Calculated properties

- ZrSi2 (Cmcm), Bi on Zr's site: PBEsol on r2SCAN geometries (remark: not checked against measurements) solution energy (against bulk Bi and bulk Zr) 5.72 eV
- scandium trialuminide (Pm-3m, cubic), randomly distributed Ar_Sc substitutional defects, c = 5.8/100 per lattice site, or 23% relative to Sc sites only, static ions, directional average: LDA + Kubo-Greenwood on PBEsol geometries (remark: over 15% unsure, as the sampled cells differ; many defects may have changed form on relaxing) residual resistivity 73.2 μΩ cm, residual resistivity per defect concentration 13 μΩ cm per % of sites
- substitutional N on the O site in amorphous In-Zn-O (In:Zn = 1:2), first coordination shell of the O site before defect formation: Zn 2.00 Å, In 2.08 Å, Zn 2.09 Å, In 2.09 Å: HSE06 (relaxed in HSE06) (remark: a learned potential made the glass; not checked against measurements, and a related check on crystals missed; one site in one model; may include the glass's own relaxation; includes a lasting rearrangement of the glass; a lower form of another sort isn't counted) effective correlation energy U -0.95 eV
- Si2H6* → SiH3SiH2* + H* on O-precovered, Si-terminated tetragonal WSi2(112) (12.9 O/nm²), A = 1.24 nm²: optB88-vdW//rev-vdW-DF2 (remark: the same calculation in rev-vdW-DF2 missed its lab check on clean surfaces' barriers; the surface itself rearranges; may include a further rebuilding of the surface) activation barrier from the adsorbed reactant 1.39 eV, reverse activation barrier from the separately adsorbed products 1.54 eV, energy of the transition state relative to the gas-phase reactant 0.66 eV
- a-InGaZnO (In:Ga:Zn = 10:1:1), In atom (bonded to 5 O; 2.76 Å from the defect) at interstitial H (charge -1; as H on metal; nearest metals In at 1.8 Å, Zn at 2.2 Å, In at 2.8 Å, In at 3.2 Å and In at 3.2 Å): HSE06 on r2SCAN geometries (remark: such values missed their lab check, which had only other elements; a learned potential made the glass; usually not the lowest form at this charge; includes a lasting rearrangement of the glass; the sign means little, as η is near 1) quadrupole coupling C_Q of ¹¹⁵In 296 MHz
- a free-standing (-111) film of 6 cation layers cut from monoclinic (P21/c) ZrO2, bare, doped with 1 Zn for Zr and 1 O vacancy per 44 Å² cell, dopants in the outermost cation layer: r2SCAN+rVV10 (remark: this method missed its lab check) segregation energy from the film's middle (negative if favorable) -1.847 eV per Zn
- reaction Co(iPr-amd)2* → Co(CH3CH(CH3)NC(CH3)NC(CH3)CH3)(iPr-amd)* + H* on Co/Si-terminated CoSi(100) precovered with 10.2 H per nm², 1.56 nm² cell, iPr-amd: N,N'-diisopropylacetamidinate: harmonic transition-state theory on optB88-vdW//rev-vdW-DF2 (remark: the same calculation in rev-vdW-DF2 missed its lab check on clean surfaces' barriers; the barrier may be far too high, as the path may not begin at the reactant's lowest pose; may be too fast, as any rise to the separated fragments isn't counted) log10 of the reaction probability per collision from the gas (300 °C, if the layer doesn't block it) 0.0
- gas-phase ion-pair formation e⁻ + TePhCl → TePh⁺ + Cl⁻ + e⁻: ωB97M-V//ωB97X-D3(BJ) (remark: not checked against measurements) thermochemical threshold energy at 0 K 6.94 eV
- additional S atom in a-MoN, averaged over cells, most stable site half occupied in equilibrium with ideal triplet S2 gas: r2SCAN (remark: not checked against measurements; a most stable site has a host atom moved to another place, and a lower one may have been missed; a cell of the glass isn't fully settled; a learned potential made the glass) log10 of the gas pressure in bar (25 °C) -33.8, log10 of the gas pressure in bar (100 °C) -25.0, log10 of the gas pressure in bar (400 °C) -9.6
- zinc-blende GaP (F-43m), Rh on Ga's site, charge +2, atom: P with 1 Rh at 2.27 Å and 3 Ga at 2.42 to 2.43 Å, 2.3 Å from the defect: r2SCAN ΔSCF (remark: such values missed their lab check, which had only other elements; one k-point can split like atoms by about 0.3 eV; less sure, as charge may have moved towards the hole) core-level P 2p binding-energy shift (relative to the perfect crystal) 0.92 eV, final-state (screening) part of the P 2p shift (relative to the perfect crystal) -0.32 eV
- 4H-carborundum, complex formed by boron substituting for carbon and arsenic substituting for silicon (B_C–As_Si), on the quasi-cubic site of C and the quasi-cubic site of Si, net spin 1 μB at charge +1 and 0 μB at charge 0: r2SCAN (remark: one charge would lose its carrier to a band) mass-weighted displacement ΔQ between the charge states (+1/0) 0.45 amu^½ Å, largest displacement of an atom between the charge states (+1/0) 0.04 Å
- wurtzite gallium mononitride, complex formed by zinc substituting for gallium and boron substituting for gallium (Zn_Ga–B_Ga), charge 0, spin 1/2, about C1 symmetry, nucleus: Ga with 4 N at 1.92 to 1.94 Å, 1.93 Å from the atom with the most spin: HSE06 quadrupole coupling eQVzz/h of ⁶⁹Ga 10.9 MHz, field-gradient asymmetry η 0.59, net spin on the atom (in its Voronoi cell) -0.004 electrons, net s spin on the atom (in its PAW sphere) -0.006 electrons, net p spin on the atom (in its PAW sphere) -0.011 electrons, net d spin on the atom (in its PAW sphere) 0.010 electrons
- MgO (Fm-3m), Rh on Mg's site, charge 0, spin 1/2, about D4h symmetry, nucleus: Mg with 6 O at 2.09 to 2.13 Å, 2.98 Å from the atom with the most spin, mean of 8 alike: HSE06 quadrupole coupling eQVzz/h of ²⁵Mg 1.82 MHz, field-gradient asymmetry η 0.02, net spin on the atom (in its Voronoi cell) -0.002 electrons
- gaseous ScEt2(NH2)⁻, doublet, rearranged, anion of: amidodiethylscandium: ωB97X-D3(BJ) shortest Sc-C distance 2.246 Å, Sc-N distance 2.038 Å
- amorphous In-Ga-Zn oxide (In:Ga:Zn = 3:1:1), O atom (bonded to 3 In and 1 Zn; 3.13 Å from the defect) at an O vacancy with one H 2.7 Å away (charge -1; as H on metal; the missing O was bonded to 2 In and 1 Ga; the metals nearest to the vacant site are In at 1.5 Å, Ga at 1.7 Å, In at 2.9 Å, Zn at 3.2 Å and In at 3.3 Å): r2SCAN (remark: such values missed their lab check; a learned potential made the glass; metals trap two of the electrons, and in HSE06 such forms are almost never as stable as charge +1; includes a lasting rearrangement of the glass) quadrupole coupling C_Q of ¹⁷O 2.43 MHz, field-gradient asymmetry η 0.42
- ordered Hf0.5Zr0.5O2 (Pc, monoclinic), complex formed by gallium substituting for hafnium and carbon substituting for oxygen (Ga_Hf–C_O), polar orthorhombic phase, Hf and Zr in alternate (001) planes, charge +3, on the O site with 2 Zr at 2.04 to 2.16 Å and 1 Hf at 2.13 Å, atom: O with 1 C at 1.43 Å, 1 Zr at 2.14 Å and 1 Hf at 2.26 Å, 1.4 Å from the defect: r2SCAN ΔSCF (remark: such values missed their lab check) core-level O 1s binding-energy shift (relative to the same site in the perfect crystal) 1.75 eV, core-level O 1s binding-energy shift (relative to the mean over O's sites in the perfect crystal) 1.97 eV, initial-state part of the O 1s shift (relative to the same site in the perfect crystal) 1.48 eV, final-state (screening) part of the O 1s shift (relative to the same site in the perfect crystal) 0.27 eV
- a-InGaZnO (In:Ga:Zn = 5:1:6), O atom (bonded to 4 In; 2.99 Å from the defect) at an O vacancy holding one H (charge -1; as H on metal; the missing O was bonded to 2 In and 2 Zn; nearest metals Zn at 2.0 Å, In at 2.0 Å, Zn at 2.2 Å, In at 2.4 Å and Zn at 3.1 Å): HSE06 on r2SCAN geometries (remark: such values missed their lab check; a learned potential made the glass; it may ionize in a larger cell; metals trap two of the electrons, and in HSE06 such forms are almost never as stable as charge +1) quadrupole coupling C_Q of ¹⁷O -4.09 MHz
- a rearranged form of amorphous Ta2O5 with OH, after adsorbing 3.1 HCl per nm², 1.27 nm² cell: r2SCAN+rVV10 (remark: one patch of a glass that a learned potential made; the starting surface has a lower form) mean Bader charge (added H bonded to 1 O) 0.64 e, mean H-O bond length (added H bonded to 1 O) 0.997 Å
- surface reaction Co(CH3NC(CH3)NCH2)(Me-amd)(ads) → Co(Me-amd)(ads) + CH3NC(CH3)NCH2(ads) on CoSi2(110) (Co/Si termination), Me-amd: N,N'-dimethylacetamidinate: harmonic transition-state theory on RPBE//rev-vdW-DF2 log10 of the forward rate constant in s⁻¹ (200 °C) 13.0, log10 of the forward rate constant in s⁻¹ (300 °C) 13.1, log10 of the forward rate constant in s⁻¹ (400 °C) 13.1, log10 of the backward rate constant in s⁻¹ (300 °C, per site at unit coverages) -13.1
- cubic yttrium sesquioxide, complex formed by calcium substituting for yttrium and aluminum substituting for yttrium (Ca_Y–Al_Y), C1-symmetric defect with net charge -1: PBEsol at r2SCAN's lattice mean distance from Al to 4 O neighbours (for the defect's Al) 1.877 Å
- zircon-type ZrSiO4, complex formed by interstitial hydrogen and yttrium substituting for zirconium (H_i–Y_Zr), charge 0, C1 symmetry, local vibrational mode: the highest of 4, mainly a stretch of O-H: r2SCAN (remark: the structure may be metastable in r2SCAN) share of the mode's kinetic energy (on the defect's H) 0.94, share of the mode's kinetic energy (on an O 0.99 Å from the defect's H) 0.06, angle of the motion from the c axis (for the defect's H) 87 degrees
- single-layer AgScP2S6 with the CuInP2S6 structure, relaxed from a polar start, dipole up: PBEsol (remark: not checked against measurements; it has no polar well) lattice constant 6.103 Å, thickness between its outer atomic planes 3.34 Å, electrostatic potential step (vacuum above minus below) 0.000 V
- reaction Ru(chd)* → Ru* + chd* on Ru(10-11), chd: 1,3-cyclohexadiene: harmonic transition-state theory on rev-vdW-DF2 (remark: this method missed its lab check on barriers; an adsorbate's ring lies on the surface, and has nearly left its metal; DFT didn't follow the whole path) log10 of the forward rate constant in s⁻¹ (200 °C) 0.6, log10 of the forward rate constant in s⁻¹ (300 °C) 2.7, log10 of the forward rate constant in s⁻¹ (400 °C) 4.2
- Pca2_1-phase Hf0.5Zr0.5O2(001) slab between two HfN(001) contacts held at the same potential, 8-cation-layer ordered-alloy film, NaCl-type HfN coherently strained to it, single domain, atomically abrupt interfaces, cubic fluorite as the polarization reference: TASK on r2SCAN+rVV10 geometries (remark: the same calculation in HSE06 missed its lab check; the film became distorted at an interface) electron barrier (interface that the polarization points away from) 2.20 eV, electron barrier (interface that the polarization points toward) 1.14 eV, hole barrier (interface that the polarization points away from) 3.13 eV, hole barrier (interface that the polarization points toward) 4.19 eV